Calculated properties

| Compound | Case | Theory | Remark | Result |
|---|---|---|---|---|
| amorphous WO3 with 4.1 OH per nm² (a model of tungsten's native oxide) | reaction C4H10O3P* + H2 → BuPO3H2 + H* at a full inhibitor layer of butylphosphonic acid (bound by BuPO3H2 + OH* → PC4H10O3* + H2O; 1.4 per nm²), 1.46 nm² cell | r2SCAN+rVV10 | one patch of a glass that a learned potential made | H-O distance at the transition state (a bond that the reaction forms) 1.19 Å; H-W distance at the transition state (a bond that the reaction forms) 2.00 Å; H-H distance at the transition state (a bond that the reaction breaks) 0.99 Å; O-W distance at the transition state (a bond that the reaction breaks) 2.03 Å; lower bound on the transition state's imaginary frequency 793 cm-1; zero-point correction to the transition-state energy (relative to the separated reactants) 0.13 eV |
| OH-terminated amorphous SiO₂ (4.1 OH nm⁻²) | reaction [C6H5O]* + MoO2Cl2 → Cl* + [C6H5O]MoO2Cl at a full inhibitor layer of phenol (bound by phenol + OH* → C6H5O* + H2O; 4.1 per nm²), 1.45 nm² cell, gas at 10 Pa | transition-state theory on optB88-vdW//r2SCAN+rVV10 | not checked against measurements; one patch of a glass that a learned potential made; the slab has a lower form; with estimated vibrations | log10 of the net rate per site in s⁻¹, ignoring competing reactions (250 °C) -16.5; log10 of the net rate per site in s⁻¹, ignoring competing reactions (400 °C) -12.9; log10 of the net rate per site in s⁻¹, ignoring competing reactions (550 °C) -10.6 |
| bare W(110) slab | Si2Cl6 adsorbed on a full inhibitor layer of butanethiol (bound by BuSH → C4H9S* + ½ H2; 6.1 per nm²), less one molecule per cell,, 1.48 nm² cell, gas at 10 Pa | transition-state theory on r2SCAN+rVV10 | not checked against measurements; the reference layer relaxed to a lower form; with estimated vibrations | log10 of the equilibrium fractional coverage by the intact molecule, ignoring reactions (400 °C) -9.7 |
| bare Ru(0001) | HfCl4 adsorbed on a full inhibitor layer of butylsilane (bound by SiH3(nBu) → SiC4H10* + H2; 6.3 per nm²), 1.57 nm² cell, gas at 10 Pa | transition-state theory on rev-vdW-DF2//r2SCAN+rVV10 | not checked against measurements; the reference layer relaxed to a lower form; with estimated vibrations | log10 of the equilibrium fractional coverage by the intact molecule, ignoring reactions (250 °C) -10.5 |